the reaction SiH3CH3* → SiH2CH3* + H* on Si-terminated Mo3Si(110) precovered with 11.1 C per nm², 1.35 nm² cell by harmonic transition-state theory on r2SCAN+rVV10//rev-vdW-DF2 (remark: the same calculation in rev-vdW-DF2 missed its lab check on clean surfaces' barriers; the surface itself rearranges; the layer rearranges into a lower form than its reference; an adsorbed state may be short-lived; it may split as it lands; the layer has a lower arrangement that the search missed; counts from the reactant's rearranged layer; may include a further rebuilding of the surface) -> log10 of the rate constant of the forward reaction in s⁻¹ at 200 °C 7.6, log10 of the rate constant of the forward reaction in s⁻¹ at 300 °C 8.3, log10 of the rate constant of the forward reaction in s⁻¹ at 400 °C 8.8
C in Fd-3m, substitutional Pd, q = -1, S = 3/2, approximately Td symmetry by HSE06 -> spin population summed over all C atoms 2.13 electrons, spin population summed over all Pd atoms 0.87 electrons